{"formula": "Tl5Br4I", "sg": "I4/mmm", "case": "(110) surface, 13.3 Å film", "xc": "HSE06", "VBM depth below vacuum [eV]": 5.56}
{"formula": "Pd5Ag2", "sg": "C2/c", "case": "(001) surface, 10.7 Å film", "xc": "r²SCAN+SOC", "WF [eV]": 4.69}
{"formula": "Lu2S2Te(010)", "sg": "#71", "case": "5.2 Å thick film", "xc": "HSE06", "VBM depth below vacuum [eV]": 6.23}
{"formula": "Ba2CaSnTe4", "sg": "#10", "xc": "PBEsol", "m_e* [m_0]": 0.39}
{"formula": "Y2ScIn3Se6(010)", "sg": "#12", "case": "18.0 Å thick film", "xc": "HSE06", "E_surf [J/m^2]": 0.61}
{"formula": "Co3Cu4", "sg": "#166", "case": "nickel dopant on a cobalt site (site 2 of 2), 16.7% Ni substitution", "xc": "r²SCAN", "unit-cell edge length a [Å]": 2.480, "c lattice constant [Å]": 44.16, "mean dopant-site bond length (CN = 12) [Å]": 2.490, "change in average atomic volume [%]": -0.568}
{"formula": "Co5Ni4Cu3", "sg": "#8", "xc": "PBEsol", "mean nearest-neighbour (NN) distance of copper for a coordination number of 12 [Å]": 2.481}
{"formula": "Ca2Ir2GaAl(001)", "sg": "#15", "case": "4.2 Å thick film", "xc": "SG4", "remark": "doubtful", "electronic density of states near the Fermi level (within about 0.2 eV) [states/eV per atom]": 0.423}
{"formula": "hcp Al", "case": "substitutional platinum, sublattice concentration 1/36", "xc": "HSE06", "remark": "doubtful: it includes the strain energy of another functional's geometry", "substitution energy [eV]": -1.89}
{"formula": "BaCuBSe3(001)", "sg": "#12", "case": "7.1 Å thick film", "xc": "vdW-DF", "E_surf [J/m^2]": 0.25}
{"formula": "InAlN2", "sg": "#156", "case": "lead dopant on an aluminum site (site 2 of 2), ε_biaxial = -0.75%, strain plane (0001) in the ordered-cell basis, doping level 1/8", "xc": "PBEsol", "unit-cell edge length a [Å]": 3.287, "c lattice constant [Å]": 11.12, "mean dopant-site bond length (CN = 4) [Å]": 2.211, "change in average atomic volume [%]": 1.907}
{"formula": "ScZr3O", "sg": "#221", "case": "bismuth dopant on a scandium site, sublattice concentration 1/8", "xc": "r²SCAN", "unit-cell edge length a [Å]": 4.553, "mean dopant-site bond length (CN = 12) [Å]": 3.242, "change in average atomic volume [%]": 0.228}
{"formula": "Ti2MoAl5", "sg": "#123", "case": "hafnium dopant on a titanium site (site 2 of 2), sublattice concentration 1/8", "xc": "PBEsol", "substitution energy [eV]": 0.23}
{"formula": "Mo3VSe7Te", "sg": "#8", "case": "iodine dopant on a selenium site (site 3 of 5), sublattice concentration 1/28", "xc": "r²SCAN+SOC", "electronic density of states near the Fermi level (within about 0.4 eV) [states/eV per atom]": 0.365}
{"formula": "Ba3Ag8", "sg": "Immm", "case": "Pd substituting for Ag (site 3 of 4), 6.25% Pd", "xc": "r²SCAN", "electronic density of states near the Fermi level (within about 0.4 eV) [states/eV per atom]": 0.351}
{"formula": "WP2", "sg": "#12", "case": "vanadium dopant on a tungsten site, 25% V substitution", "xc": "r²SCAN", "electronic density of states near the Fermi level (within about 0.4 eV) [states/eV per atom]": 0.362}